First-principles data

- YMgGaSn (Pmmm, no. 47): DFT (r2SCAN) elastic constant (C44) 44.1 GPa, elastic constant (C55) 33.9 GPa, elastic constant (C66) 36.6 GPa
- PdAgAu6 (P4/mmm, no. 123): DFT (r2SCAN) elastic constant (C11) 197 GPa, elastic constant (C12) 119 GPa, elastic constant (C13) 139 GPa, elastic constant (C33) 171 GPa, elastic constant (C44) 35.7 GPa, elastic constant (C66) 14.7 GPa
- Sc2SbS (Pnma, no. 62): DFT (r2SCAN) elastic constant (C44) 55.4 GPa, elastic constant (C55) 73.3 GPa, elastic constant (C66) 56.0 GPa
- C11H11N5O4 (P-1, no. 2): r2SCAN+rVV10 elastic constant (C11) 19.1 GPa, elastic constant (C12) 17.9 GPa, elastic constant (C13) 16.6 GPa, elastic constant (C22) 44.4 GPa, elastic constant (C23) 7.7 GPa, elastic constant (C33) 25.3 GPa
- SbPO2F6 (P-1, no. 2): r2SCAN+rVV10 elastic constant (C11) 24.7 GPa, elastic constant (C12) 5.9 GPa, elastic constant (C13) 13.8 GPa, elastic constant (C22) 43.7 GPa, elastic constant (C23) 9.3 GPa, elastic constant (C33) 20.7 GPa
- RhPtZnGa (Pmmm): DFT (r2SCAN) elastic constant (C11) 241 GPa, elastic constant (C12) 179 GPa, elastic constant (C13) 175 GPa, elastic constant (C22) 304 GPa, elastic constant (C23) 140 GPa, elastic constant (C33) 293 GPa
- Ba3Ag2Zn2 (Immm): DFT (r2SCAN) elastic constant (C44) 8.6 GPa, elastic constant (C55) 8.2 GPa, elastic constant (C66) 6.9 GPa
- Y2CoNiSi4 (Amm2, no. 38): DFT (r2SCAN) elastic constant (C44) 77.8 GPa, elastic constant (C55) 88.1 GPa, elastic constant (C66) 63.3 GPa
- Pd2Pt4In2B (I4/mmm, no. 139): DFT (r2SCAN) elastic constant (C11) 298 GPa, elastic constant (C12) 152 GPa, elastic constant (C13) 153 GPa, elastic constant (C33) 257 GPa, elastic constant (C44) 12.3 GPa, elastic constant (C66) 32.7 GPa
- K2ScP2S7 (P-1, no. 2): r2SCAN+rVV10 elastic constant (C24) 0.1 GPa, elastic constant (C25) -2.1 GPa, elastic constant (C26) -0.9 GPa, elastic constant (C34) 3.9 GPa, elastic constant (C35) -0.4 GPa, elastic constant (C36) 0.0 GPa
- K2Mn2C12O12·2H2O (P21/c): r2SCAN+rVV10 elastic constant (C44) 8.8 GPa, elastic constant (C55) 22.8 GPa, elastic constant (C66) 15.8 GPa, elastic constant (C15) -4.4 GPa, elastic constant (C25) 2.9 GPa, elastic constant (C35) 3.2 GPa
- TlZrF5 (P21/c, no. 14): DFT (r2SCAN) elastic constant (C46) -22.8 GPa